{"compound": "parallel-plate capacitor of wurtzite-type Al0.75Sc0.25N(0001) with both Ni(111) plates grounded", "system": "8 cation layers thick, ordered alloy with minority cations in zigzag chains, fcc Ni strained to match the film, abrupt interfaces, single domain", "method": "PBEsol on r2SCAN+rVV10 geometries", "remark": "the same calculation in HSE06 missed its lab check", "Φn (P pointing away from the interface) [eV]": 1.76, "electron injection barrier at the electrode to which the polarization points [eV]": 2.04, "Schottky barrier for holes ΦBp (P away from the contact) [eV]": 1.83, "Schottky barrier for holes ΦBp (P toward the contact) [eV]": 1.55}
{"compound": "missing oxygen atom in amorphous Ga-Zn oxide with an Ga-to-Zn atomic ratio of 5:1", "system": "mean over samples", "method": "r2SCAN + transition-state theory", "remark": "a learned potential made the glass; not checked against measurements", "diffusion activation energy of the defect (charge state +2, 100–400 °C) [eV]": 1.60}
{"compound": "Ge-doped polar orthorhombic Hf0.5Zr0.5O2 (Pca2₁) with Ge on 6.25% of cation sites", "system": "(111) film, εxx = εyy = +1%, single SQS cell (Hf15Zr15Ge2O64), lowest unconstrained switching pathway found, 32 f.u. switched", "method": "DFT-r2SCAN", "remark": "not checked against measurements; the saddle is unconfirmed", "polarisation switching barrier [meV per formula unit]": 12.3}
{"compound": "aqueous reaction Si(NHSiH3)2F-NHSiH3 + H2F3⁻ (Si–N scission, SiN_x cluster model)", "system": "plus 3 explicit H2O, etchant conc. 1 M, proceeding associatively", "method": "ωB97M-V/SMD//B3LYP-D4", "remark": "this method missed its lab check; ωB97M-V's Si-N barriers are far below those from measured etch rates", "gas-phase electronic component of the free-energy barrier at 25 °C [kJ/mol]": -71.2, "contribution of implicit solvation to the free energy of activation at 25 °C [kJ/mol]": 49.7, "zero-point energy contribution to the Gibbs free energy of activation at 25 °C [kJ/mol]": 5.3, "thermal enthalpy component of the free energy barrier at 25 °C [kJ/mol]": -1.6, "−TΔS contribution to ΔG‡ at 25 °C [kJ/mol]": 61.2}
{"compound": "amorphous In-Ga-Zn oxide (In:Ga:Zn = 5:1:3)", "system": "In atom (with a share of the trapped electrons; neighbours O at 2.12, 2.14, 2.25 and 2.32 Å; nearest metal Zn at 2.62 Å; 3.66 Å from the defect) at interstitial H (charge -1; as a hydroxyl; nearest metals Zn at 2.4 Å, In at 2.6 Å, Zn at 2.6 Å, In at 2.7 Å and Zn at 2.9 Å)", "method": "DFT-r2SCAN", "remark": "such values missed their lab check, which had only other elements; a learned potential made the glass; it may ionize in a larger cell; metals trap two of the electrons, and in HSE06 such forms are almost never as stable as charge +1; includes a lasting rearrangement of the glass", "¹¹⁵In quadrupolar coupling constant C_Q [MHz]": -330, "asymmetry parameter η of the electric field gradient tensor": 0.29}
{"compound": "the gas-phase dissociation SiCl2(NMe2) → SiCl2 + NMe2", "method": "PBE0-D3(BJ)//ωB97X-D3(BJ)", "remark": "not checked against measurements", "bond dissociation energy (BDE) at 0 K [eV]": 2.32}
{"compound": "a free-standing (100) film of 6 cation layers cut from θ (C2/m) Al2O3", "system": "indexed on a 11.8 × 2.9 × 5.6 Å cell, 2×1 cell, with 2 HF taken up on each face per 33 Å² cell", "method": "r2SCAN+rVV10", "remark": "not checked against measurements; sensitive to the arrangement of H; the k-mesh can miss a band edge", "electron affinity (EA) based on the bulk conduction band edge, averaged over the top and bottom surfaces [eV]": 1.53}
{"compound": "Sc-doped wurtzite GaN with Sc on 16.7% of cation sites", "system": "(0001) layer under equibiaxial strain of +1%, one Ga40Sc8N48 special quasi-random cell, domain-wall-free polarity inversion through the h-BN-like layered structure", "method": "HSE06 on r2SCAN+rVV10 geometries", "theoretical Eg (at the transition state) [eV]": 3.1}
{"compound": "tetragonal barium titanium oxide", "system": "La(Ba) defect", "method": "DFT-r2SCAN", "remark": "the perfect host is probably unstable at 0 K", "lanthanum Bader net charge at a total defect charge of +1 [e]": 2.20}
{"compound": "gaseous W(CO)5(py)", "system": "py: pyridine", "method": "ωB97M-V//PBE0-D3(BJ)", "ground-state spin multiplicity, M = 2S + 1": 1}
{"compound": "aqueous [Fe(C3H4N2)(OH)(H2O)4]⁺", "system": "octahedral, quintet, ligand bound by 1 ring N, protonated at ring N; ligand, in any protonation state: pyrazole", "method": "ωB97M-V/SMD//B3LYP-D4 with no outer waters", "Fe partial atomic charge (IAO) [e]": 1.39, "intrinsic atomic orbital charge on the pyrazole ligand [e]": 0.06, "IAO group charge averaged over the water ligands [e]": 0.07, "OH ligand charge (IAO) [e]": -0.75, "maximum hydrogen IAO charge [e]": 0.430, "spin population on Fe": 3.76}
{"compound": "zinc-blende CdS", "space_group": "F-43m", "system": "interstitial B, with the pure elements as reservoirs", "method": "DFT-HSE06", "remark": "a lower state may be missing; not checked against measurements", "defect formation enthalpy with the Fermi energy at midgap [eV]": 1.83, "energetically most favorable charge state, Fermi level halfway between VBM and CBM [e]": 3, "formation energy at the VBM for charge state +3 [eV]": -1.33, "formation energy at the VBM for charge state +1 [eV]": 1.83}
{"compound": "SiMe2Cl2 adsorbed on bare C54-TiSi2(001)", "system": "molecular adsorption, coverage 0.64 nm⁻²", "method": "r2SCAN+rVV10", "remark": "the thin slab distorts; the surface is metastable, as it has a lower form; at best metastable, as a reacted form is lower in r2SCAN+rVV10", "deformation energy of the surface [eV]": 0.07, "ΔE_def of the adsorbate [eV]": 0.11, "interaction energy between the deformed adsorbate and the deformed surface [eV]": -1.08, "nonlocal dispersion contribution to the adsorption energy [eV]": -0.42}
{"compound": "an interstitial O2 molecule in amorphous In-Zn oxide (In:Zn = 1:5)", "system": "at a site beside a void where it rests at charge 0 as a triplet O2 molecule, with O bonded to Zn at 2.27 Å, and O bonded to Zn at 2.34 Å, Zn at 2.50 Å, Fermi level at the conduction band minimum, against O2 gas", "method": "DFT-r2SCAN", "remark": "a learned potential made the glass; not checked against measurements, and a related check on crystals missed; without dispersion; one site in one model", "E_f (q = 0) [eV]": 0.93, "E_f (q = -1) [eV]": 0.10}
{"compound": "dissociative attachment process e + RuF2(CO)4 → F⁻ + RuF(CO)4 in the gas phase", "method": "B2GP-PLYP-D3(BJ)//ωB97X-D3(BJ)", "remark": "not checked against measurements", "Eth (thermochemical, 0 K) [eV]": 0.44}
{"compound": "molybdenum–xenon neutral-atom pair in isolation", "system": "lowest state identified, negative values mean the xenon end is negative", "method": "scalar-relativistic r2SCAN", "dipole moment μ at an interatomic distance of 2.4 Å [D]": 3.45, "dipole moment μ at an interatomic distance of 2.6 Å [D]": 3.01, "dipole moment μ at an interatomic distance of 2.8 Å [D]": 2.52, "dipole moment μ at an interatomic distance of 3 Å [D]": 2.03, "dipole moment μ at an interatomic distance of 3.25 Å [D]": 1.48, "dipole moment μ at an interatomic distance of 3.5 Å [D]": 1.01}
{"compound": "amorphous Si3N4", "system": "reaction Si-N + H2S → Si-SH + H-N of one molecule with one Si-N bond, at one 1.82 Å bond picked for a low transition state, with the attacked Si bonded to 4 N, and the leaving N to 3 Si at angles of 90° and 134° to the bond", "method": "r2SCAN+rVV10", "remark": "this method missed its lab check on reaction energies; a learned potential made the glass; other bonds change too", "reaction free energy (25 °C, 1 bar of each gas) [eV]": 2.00, "reaction free energy (400 °C, 1 bar of each gas) [eV]": 2.67, "reaction free energy (900 °C, 1 bar of each gas) [eV]": 3.52}
{"compound": "gas-phase reaction SiBr4 + H2O → SiBr3(OH) + HBr", "method": "CCSD(T)//PBE0-D3(BJ)", "remark": "not checked against measurements; the barrier from the reactants' complex may be much higher", "one-step barrier height in enthalpy at 298 K with respect to the free reactants [kJ/mol]": 85.8}
{"compound": "InAl7N8", "space_group": "Cm, monoclinic", "system": "H(N) defect, ordered alloy, Wyckoff position 4b coordinated by 3 Al and 1 In atoms at 1.92 Å on average, using elemental reservoirs", "method": "r2SCAN with HSE06 band edges", "remark": "not checked against measurements", "defect formation enthalpy with the Fermi energy at midgap [eV]": 3.84, "energetically most favorable charge state, Fermi level halfway between VBM and CBM [e]": 2}
{"compound": "rutile TiO2", "space_group": "P42/mnm", "system": "Ga on Ti's site, charge +1, spin 1, about Cs symmetry, nucleus: O with 3 Ti at 1.93 to 2.00 Å, 2.75 Å from the atom with the most spin, mean of 4 alike", "method": "r2SCAN on HSE06 geometries", "remark": "in a test radical the isotropic part was over 25% off the all-electron value", "isotropic ¹⁷O hyperfine constant A_iso [MHz]": -2.18, "electron–nuclear dipolar coupling constant T for ¹⁷O (A∥ = A_iso + 2T) [MHz]": -2.37}
{"compound": "Gd-doped wurtzite Al0.75Sc0.25N with Gd on 4.17% of cation sites", "system": "no applied stress, one SQS realization with cell contents Al34Sc12Gd2N48, uniformly poled (one domain)", "method": "DFT-r2SCAN", "remark": "not checked against measurements", "stiffness coefficient C11 [GPa]": 311, "stiffness coefficient C12 [GPa]": 142, "stiffness coefficient C13 [GPa]": 125, "stiffness coefficient C33 [GPa]": 245, "stiffness coefficient C44 [GPa]": 99}
{"compound": "excess Al atom in non-crystalline Zn2SiO4", "system": "q = +1, midgap Fermi level, mean over the most stable site in each supercell", "method": "r2SCAN+rVV10 on r2SCAN geometries", "remark": "not checked against measurements; a learned potential made the glass; charge or spin leaves the guest in some cells", "E_sol vs. bulk Al [eV]": -4.03, "solution energy referenced to the isolated Al atom [eV]": -7.77}
{"compound": "reaction Mo(acac)* + H* → Mo* + Hacac* on Mo(110)", "system": "Hacac: acetylacetone (enol), acac: acetylacetonate", "method": "rev-vdW-DF2", "remark": "this method puts whole depositions too far uphill", "ΔrE for separately adsorbed species [eV]": 1.07}
{"compound": "free-standing ZrO2 slab (parent phase: polar orthorhombic Pca21, orientation: (001), cation layers: 6)", "system": "polar axis ∥ c, H2O adsorbed on both sides (3 per side per 27 Å² cell), the positive side losing 1 H⁺ per cell to the negative side", "method": "PBEsol on r2SCAN+rVV10 geometries", "remark": "not checked against measurements; rough, as the bare film leaves this phase", "reaction energy per cell of the bare film taking up H2O (negative when exothermic) [eV]": -7.340}
{"compound": "gas-phase reaction [Y(tBu)3]2 → 2 Y(tBu)3", "method": "ωB97M(2)//PBE0-D3(BJ)", "remark": "not checked against measurements", "enthalpy of dissociation at 298 K [kJ/mol]": 196.4}
{"compound": "O vacancy near the interfaces of HfO2 over SiO2 on Si(001)", "system": "0.9 Å from the lower Si(001) interface (interface 4) into the amorphous SiO2, bonded to 2 Si atoms", "method": "HISS", "remark": "one site in one model; one charge is only metastable; the same calculation in HSE06 missed its lab check", "+1/0 trap level above the silicon valence band edge [eV]": -0.62}
{"compound": "amorphous In-Zn oxide (In:Zn = 1:1)", "system": "In atom (bonded to 5 O; to 4 O without the defect; 2.70 Å from the defect) at interstitial H (charge -1; as a hydroxyl; nearest metals Zn at 2.4 Å, Zn at 2.4 Å, Zn at 2.5 Å, In at 2.7 Å and In at 3.0 Å)", "method": "LAK on r2SCAN geometries", "remark": "such values missed their lab check, which had only other elements; a learned potential made the glass; it may ionize in a larger cell; metals trap two of the electrons, and in HSE06 such forms are almost never as stable as charge +1", "¹¹⁵In quadrupolar coupling constant C_Q [MHz]": 146}
{"compound": "In2O3 in the amorphous state", "system": "O atom (of a hydroxyl; neighbours In at 2.20 Å (which has 5 O), In at 2.21 Å (5 O), In at 2.62 Å (6 O); H at 0.995 Å; 1.0 Å from the defect) at interstitial H (charge +1; as a hydroxyl; nearest metals In at 2.6 Å, In at 2.7 Å, In at 2.8 Å, In at 2.9 Å and In at 3.1 Å), 1 eV broadening, energies calibrated against the measured ZnO peak", "method": "LAK with a full core hole on r2SCAN geometries", "remark": "such values missed their lab check; a learned potential made the glass", "O K-edge absorption threshold (taken at a cross-section of 0.25 Mb) [eV]": 532.86, "centre of gravity of the oxygen K-edge X-ray absorption spectrum over 528–548 eV [eV]": 539.24, "E_peak (O K-edge XAS, peak 1 of 2) [eV]": 534.8, "absorption peak position E_peak at the O K edge (peak 2 of 2) [eV]": 538.6}
{"compound": "CuAl", "space_group": "C2/m, monoclinic", "system": "Co(Cu) defect, Cu (2a) site, unit cell with β = 125°", "method": "RPBE", "remark": "not checked against measurements", "ΔEf relative to the most stable Co site (Cu-rich limit set by E_f = 0 for a native defect) [eV]": 0.24, "ΔEf relative to the most stable Co site (Al-rich limit set by E_f = 0 for a native defect) [eV]": 0.24, "formation energy relative to the most stable Co site, at the midpoint of the chemical potential range [eV]": 0.24}
{"compound": "pristine W(110) compared with an amorphous Si3N4 surface carrying 4.3 NH2 and 4.3 NH groups per nm²", "system": "initial uptake of HfCl4 after the inhibitor butanoic acid (100 Pa; a full layer wherever it stays), precursor pressure of 10 Pa", "method": "transition-state theory on optB88-vdW//r2SCAN+rVV10 (no better than guessing on published processes)", "remark": "r2SCAN+rVV10 missed its lab check on sticking probabilities; first steps on ideal surfaces, not a film's selectivity; one patch of a glass that a learned potential made; the limits are for a further step that takes 1 s or no time; the slab has a lower form; this approach missed its lab check on selectivity; uptake on Si3N4 is rough; uptake on W(110) is rough", "lower limit of the common logarithm of the W(110)-to-Si3N4 uptake-rate ratio at 150 °C": 0.5, "lower limit of the common logarithm of the W(110)-to-Si3N4 uptake-rate ratio at 250 °C": -1.9, "lower limit of the common logarithm of the W(110)-to-Si3N4 uptake-rate ratio at 350 °C": -3.5, "upper bound on log10 of the uptake-rate ratio, W(110) to Si3N4, at 150 °C": 8.8, "upper bound on log10 of the uptake-rate ratio, W(110) to Si3N4, at 250 °C": 8.2, "upper bound on log10 of the uptake-rate ratio, W(110) to Si3N4, at 350 °C": 7.7}
{"compound": "diamond cubic Si", "space_group": "Fd-3m", "system": "In on Si's site next to Se on Si's site, charge +1, atom: In with 3 Si at 2.50 Å and 1 Se at 2.77 Å, part of the defect", "method": "PBEsol ΔSCF on r2SCAN geometries", "remark": "such values missed their lab check, which had only other elements; one k-point can split like atoms by about 0.3 eV", "ΔEB(In 3d) relative to In_Si (q = -1) [eV]": 1.12}
{"compound": "otherwise clean GaN(10-10) surface", "system": "reaction C2H5* → H* + C2H4(g) (β-hydride elimination; the group's β H atom goes to a surface Ga atom that is two bonds from its site) at two bonded surface atoms (Ga-C2H5 and N-H), 1.32 nm² surface cell", "method": "r2SCAN+rVV10", "transition-state interatomic distance of the H–Ga bond made in the reaction [Å]": 1.58, "R(C-H) in the transition-state geometry, bond broken [Å]": 2.08, "R(Ga-C) in the transition-state geometry, shorter of the two bonds broken [Å]": 2.21, "R(Ga-C) in the transition-state geometry, longer of the two bonds broken [Å]": 2.98, "minimum possible magnitude of the imaginary frequency at the saddle point [cm^-1]": 229}